gaseous GeCl2(OMe), name: dichloro(methoxo)germanium / ωB97M-V//ωB97X-D3(BJ) / Cl 3p weight in the hole orbital created by vertical ionization 30 % / Ge 4s weight in the hole orbital created by vertical ionization 24 % / Ge 4p weight in the hole orbital created by vertical ionization 24 % / O 2p weight in the hole orbital created by vertical ionization 15 % / proportion of the orbital vacated on vertical ionisation lying outside the occupied shells of the free atoms 4 % / r.m.s. radius of the orbital that loses an electron on vertical ionisation 1.9 Å
zinc-blende gallium phosphide [F4̄3m], Gaᵢ, charge +2, spin 1/2, about Td symmetry, nucleus: P with 4 Ga at 2.35 to 2.36 Å, 9.74 Å from the atom with the most spin, mean of 12 alike / r2SCAN on HSE06 geometries / ∫(ρ↑ − ρ↓) dV over the atom's Voronoi cell 0.004 electrons
single rhenium adatom on suspended monolayer MoSe₂ (1H polytype) without defects / RPBE on r2SCAN+rVV10 geometries (remark: the same calculation in r2SCAN+rVV10 missed its lab check; a second code binds it more weakly) / −ΔE_ads at the most stable site, relative to the free atom 1.41 eV / transition-state energy for penetration relative to the free atom -0.51 eV
gas-phase reaction Ta(NH₂)₄⁻ → Ta(NH₂)₃ + NH₂⁻ / ωB97M-V//ωB97X-D3(BJ) (remark: not checked against measurements; the ion is at best metastable) / reaction energy for dissociation at 0 K 3.05 eV
GaN in the flat-layer P6_3/mmc-type hexagonal structure (planarity imposed), 16.7% of cation sites occupied by Gd, epitaxially strained to the (0001) plane of the wurtzite phase at -2% biaxial strain, single Ga₄₀Gd₈N₄₈ SQS / r²SCAN (remark: not checked against measurements) / cell parameter a 3.232 Å / c-axis lattice parameter 5.888 Å
the gas-phase dissociative electron attachment e⁻ + NBr2 → NBr + Br⁻ / r2SCAN-D4//ωB97X-D3(BJ) (remark: not checked against measurements) / reaction threshold energy from thermochemistry at 0 K -1.69 eV
alpha-alumina [R3̄c], Ga(Al)–V(Al) pair, charge -3, atom: Ga with 6 O at 1.80 to 2.18 Å, part of the defect / HSE06 ΔSCF on r2SCAN geometries (remark: such values missed their lab check, which had only other elements) / Ga 2p binding energy minus that of gallium substituting for aluminum in charge state 0 -1.11 eV
interstitial Cl in amorphous In-Ga-Zn oxide (In:Ga:Zn = 1:1:4), at a site where it rests at charge -1 as a chloride ion, with Cl bonded to Zn at 2.49 Å, Zn at 2.59 Å, Zn at 2.60 Å, Fermi level at the conduction band minimum, against ½Cl2 / HSE06 (relaxed in HSE06) (remark: a learned potential made the glass; not checked against measurements; one site in one model) / E_f (q = -1) -0.87 eV
gas-phase reaction RuCp2 + SiF(OSiH3)3 → RuCpF + Si(OSiH3)3(cyclo[CHCHCHCHCH]), second reactant: a molecular model of a fluoride; surface modeled: silica / ωB97X-D3(BJ) / ΔS_r(T = 298 K, P = 1 bar) 47.5 J/(mol K) / zero-point energy correction to the reaction enthalpy -5.5 kJ mol⁻¹
the gas-phase dissociative electron attachment e⁻ + Cl2 → Cl⁻ + Cl, parent molecule: chlorine / CCSD(T)//ωB97X-D3(BJ) (remark: not checked against measurements) / reaction threshold energy from thermochemistry at 0 K -1.16 eV
4H-silicon carbide, B(C)–Cᵢ pair, 4H polytype, charge -1, Cs symmetry, local vibrational mode: the 3rd highest of 3 found about its light atoms, in a phonon gap / r²SCAN / proportion of the vibrational mode's kinetic energy localised on the carbon of the defect 0.32 / greater of the fractional contributions to the mode kinetic energy from the 2 Si neighbours 1.78 Å away from the C of the defect 0.12 / kinetic energy fraction of the mode localized on the smaller contributor of the 2 Si neighbors at 1.78 Å from the defect C 0.11 / fractional contribution to the mode kinetic energy from a C atom in the neighbourhood of the defect 0.09 / tilt of the defect C atom's oscillation direction away from the c-axis 57 deg
the gas-phase reaction MnCp(CO)2(PMe3) → MnCp(CO)(PMe3) + CO / r2SCAN-D4//PBE0-D3(BJ) (remark: this method missed its lab check) / bond dissociation enthalpy at 298 K 243.4 kJ mol⁻¹
CH3OH adsorbed on Ir(211) precovered with 1.6 hfac per nm², 1.82 nm² cell, hfac: hexafluoroacetylacetonate / RPBE//rev-vdW-DF2 (remark: the same calculation in rev-vdW-DF2 missed its lab check on clean surfaces; the clean surface's cell may differ in width) / shift in adsorption energy vs. the clean surface (positive if weaker) -0.49 eV
amorphous InGaZnO4, O atom (neighbours In at 2.07 Å (which has 6 O), In at 2.12 Å (6 O), In at 2.21 Å (6 O)), defect-free, quenched sample 6, 1 eV broadening, energy scale calibrated to ZnO's measured peak / r2SCAN with half a core hole (remark: not checked against measurements; a learned potential made the glass) / X-ray absorption cross-section σ at O K-edge peak 1 of 2 1.11 Mb / O K-edge XAS intensity at the top of peak 2 of 2 (as a cross section) 0.94 Mb
alpha-gallium nitride, V(Ga), μ_tot(q = +1) = 0 μB, μ_tot(q = 0) = 1 μB, q = 0 in a metastable atomic configuration / DD-r2SCAN (remark: the spin is unsure; may be a broken-symmetry spin state; from an extrapolated curve; such barriers missed their lab check, and real ones can be far lower) / classical hole-capture energy barrier from the crossing of the configuration-coordinate curves, initial charge 0 0.07 eV
excess chlorine atom in a-Ti₄₂Si₈N₅₀, in one cell, at the highest saddle of the easiest endless path, with nearby atoms Ti 2.24, Ti 2.37, Si 2.44, Ti 2.47, N 2.57 Å away / r²SCAN (remark: a learned potential made the glass; no mode is imaginary here, as the unstable one also moves the host) / wavenumber of the lowest of three localised chlorine modes in a rigid host 79 cm-1 / intermediate of the three vibrational eigenfrequencies of the Cl atom in a static host 297 cm-1 / highest of the three Cl vibrational frequencies with host atoms fixed 416 cm-1
aqueous-phase acidic hydrolysis of the silicon–nitrogen bond by H₃O⁺ in silicon nitride modeled as the Si(NH₂)₂F-NH₂ cluster, 3 extra explicit H2O, [etchant] = 1 M, associative pathway / ωB97M-V/C-PCM//B3LYP-D4 (remark: this method missed its lab check; in ωB97M-V/SMD it lies below a neighboring minimum, so is no barrier from that side) / relative free energy of the second transition structure (H transfer) at 25 °C, with the sum of the isolated reactants set to zero -19.5 kJ mol⁻¹ / Gibbs energy ΔG of transition state 3 (involving 2 hydrogen transfers) at 25 °C referenced to the reactants at infinite separation -20.3 kJ mol⁻¹
polar orthorhombic (Pca21) Hf0.5Zr0.5O2 with Ba on 3.12% of the cation sites and compensating vacancies on 1.56% of the O sites, (111) film at 0% biaxial strain, one quasi-random Zr16Hf15BaO63 cell / r2SCAN+rVV10 (remark: not checked against measurements) / cell parameter a 5.271 Å / b-axis lattice constant 5.044 Å / c-axis lattice parameter 5.086 Å
gaseous TeO2Cl, name: chlorodioxotellurium / ωB97M-V//ωB97X-D3(BJ) (remark: not checked against measurements) / ionisation energy (vertical) 10.69 eV / adiabatic IP (cation undergoes rearrangement) 9.42 eV / vertical electron affinity EA_v 4.09 eV / anion VDE 4.66 eV
interstitial F in amorphous In-Zn oxide (In:Zn = 1:2), at a site where it rests at charge -1 as a fluoride ion, with F bonded to Zn at 2.13 Å, Zn at 2.14 Å, In at 2.49 Å, Fermi level at the conduction band minimum, against ½F2 / HSE06 (remark: a learned potential made the glass; not checked against measurements; one site in one model) / E_f (q = -1) -3.27 eV
pre-reaction adduct of Mo(CO)₅ and Si(OH)(OSiH₃)₃ on the gas-phase pathway to MoH(OSi(OSiH₃)₃)(CO)₅, singlet; second reactant: a molecular model of a lone silanol; surface modeled: silica / ωB97X-D3(BJ) / distance between the H and O atoms whose bond is broken in the reaction 0.96 Å / MBO(H–O) for the bond broken during the reaction 0.91 / Mo-H internuclear distance for the bond formed in going from reactants to products 2.91 Å / Mo-H Mayer bond order (bond formed by the reaction) 0.00 / Mo-O internuclear distance for the bond formed in going from reactants to products 2.33 Å / Mo-O Mayer bond order (bond formed by the reaction) 0.16
perovskite BaTiO3, stress-free, space group R3m, pseudocubic axes a ≤ b ≤ c / PBEsol on r2SCAN+rVV10 geometries (remark: this method missed its lab check) / aa component of the electronic dielectric tensor 5.93 / ε^∞_bb 5.93 / electronic (ion-clamped) permittivity along c 5.94
aqueous cleavage of the Si-C bond of Si(OH)3-CH2SiH3 (a cluster model of SiC or SiCO) by two HF, 3 further explicit waters, etchant at 1 mol/L, its parts already together, a second alternative to the lowest path found, direct path with no adduct / PBE0-D3(BJ)/SMD//B3LYP-D4 (remark: this method missed its lab check) / ΔG‡ at 25 °C (maximum rise in G from the reactants or any prior minimum) 155.3 kJ mol⁻¹
reaction Rh(acac)(cod)* → Rh(cyclo[CH2CH2CHCHCH2CHCHCH])(acac)* + H* on Rh(111) precovered with 2.5 CH3 per nm², 1.57 nm² cell, acac: acetylacetonate, cod: 1,5-cyclooctadiene / RPBE//rev-vdW-DF2 (remark: the layer rearranges into a higher form than its reference, and a lower one may exist; the search may have missed a lower arrangement of the layer; the reactant is unbound in this method, so this means little) / activation energy from the adsorbed reactant 1.29 eV
ZB indium phosphide, V(P), charge +2, spin 1/2, about C3v symmetry, nucleus: In with 4 P at 2.55 to 2.59 Å, 3.99 Å from the atom with the most spin, mean of 3 alike / HSE06 (remark: this charge is never the stable one; the isotropic part lacks core polarization) / smallest-magnitude principal value of the ¹¹⁵In hyperfine tensor 15.9 MHz / A(¹¹⁵In) principal value (second largest in magnitude) 16.3 MHz / ¹¹⁵In HFC tensor principal value of greatest magnitude 22.1 MHz
Si2N2O [Cmc21], vacancy of N, charge 0, spin 1/2, about C1 symmetry, nucleus: Si with 1 O at 1.63 Å and 2 N at 1.72 to 1.75 Å, 3.22 Å from the atom with the most spin / PBEsol on HSE06 geometries (remark: a lower, rearranged state exists; the state is in doubt; the isotropic part lacks core polarization) / isotropic HFCC of ²⁹Si -343 MHz / ²⁹Si anisotropic HFCC A_aniso (A∥ = A_iso + 2A_aniso) -19.0 MHz
dissociative attachment process e + MoOBr → O⁻ + MoBr in the gas phase / B2GP-PLYP-D3(BJ)//ωB97X-D3(BJ) (remark: not checked against measurements) / reaction threshold energy from thermochemistry at 0 K 4.97 eV
w-Ga₀.₇₅Sc₀.₂₅N:Gd with Gd at 16.7% of cation sites, zero external stress, random alloy modelled by one Ga₂₈Sc₁₂Gd₈N₄₈ SQS / r2SCAN+rVV10 / volume/cation 26.09 Å3 / ratio of the c to the a lattice parameter 1.540 / average internal parameter u 0.3935
LaPdIn₂ [Cmcm], r2SCAN-relaxed structure, a < c < b / r2SCAN + Boltzmann transport with a constant relaxation time (remark: this method missed its lab check on Hall coefficients for a constant mean free path; a component's sign depends on the scattering that is assumed) / ordinary low-field Hall coefficient R_H for B ∥ a at 295 K (negative for electrons) 1.26 ×10⁻¹⁰ m³/C / low-field Hall coefficient R_0 for H ∥ b at T = 295 K -2.20 ×10⁻¹⁰ m³/C / ordinary Hall resistivity per unit field ρ_H/B at 295 K for weak B along c (negative for electron-like conduction) 3.88 ×10⁻¹⁰ m³/C / orientationally averaged weak-field ordinary Hall coefficient at 295 K 0.978 ×10⁻¹⁰ m³/C
amorphous In-Ga-Zn oxide (In:Ga:Zn = 3:1:1), In atom (neighbours O at 2.12, 2.14, 2.15, 2.22 and 2.34 Å; H at 1.80 Å; nearest metal Zn at 3.10 Å; 1.8 Å from the defect) at interstitial H (charge -1; as H on metal; nearest metals In at 1.8 Å, In at 2.2 Å, Ga at 2.9 Å, In at 3.0 Å and Zn at 3.7 Å) / HSE06 ΔSCF on r2SCAN geometries (remark: not checked against measurements; a learned potential made the glass; usually not the lowest form at this charge; includes a lasting rearrangement of the glass; without the cell's charged background, about 0.2 eV higher per unit of positive charge) / ΔBE(In 3d) relative to the In mean in the defect-free film -0.49 eV
a-MoO₃ with 4.1 OH/nm² (Mo native oxide model), reaction OH* + EtOH → OEt* + H2O (EtOH = ethanol), A = 1.46 nm², P = 10 Pa / transition-state theory on ωB97M-V//r2SCAN+rVV10 (remark: r2SCAN+rVV10 missed its lab check on sticking probabilities; one patch of a glass that a learned potential made) / log10 of net reaction events per site per second at 150 °C, disregarding competing reactions -0.7 / log10 of net reaction events per site per second at 250 °C, disregarding competing reactions -0.6 / log10 of net reaction events per site per second at 350 °C, disregarding competing reactions -0.6 / log10 of net reaction events per site per second at 450 °C, disregarding competing reactions -0.5
bare ruthenium(0001), reaction HfCp(NMe2)3 → C11H22HfN3* + H* (by C-H scission; HfCp(NMe2)3 = (cyclopentadienyl)tris(dimethylamido)hafnium) at a full inhibitor layer of methanethiol (bound by MeSH → CH3S* + ½ H2; 6.3 per nm²), A = 1.57 nm², P = 10 Pa / transition-state theory on optB88-vdW//r2SCAN+rVV10 (remark: not checked against measurements; a product has no bond to the surface, and might desorb; an unconfirmed saddle; assumes that the H is carried off; the inhibitors move aside, over an unknown barrier; with estimated vibrations) / log10 of net reaction events per site per second at 150 °C, disregarding competing reactions -19.2 / log10 of net reaction events per site per second at 250 °C, disregarding competing reactions -16.9 / log10 of net reaction events per site per second at 350 °C, disregarding competing reactions -15.2